{"compound": "BaCu2Si (100)", "space_group": "No. 59", "system": "8.3 Å thin film", "method": "HSE06", "remark": "doubtful", "density of states N(E) averaged over approximately E_F ± 0.2 eV [states/eV per atom]": 0.387}
{"compound": "HfSn2S3Se3", "system": "Pb_Sn (next to 4 S and 2 Se) in a sheet, with 16.7% lead", "method": "HISS", "CBM depth below vacuum [eV]": 5.60}